Calculated properties

[GGA-PBE] Ge1 Hf1 O8 Si1 Sn1 (space group C2): hole mass (harmonic mean over directions) = 5.186 m_e
[DFT-LDA] potassium stannate (K₂SnO₃) (space group Pnma): hole mass (harmonic mean over directions) = 3.295 m_e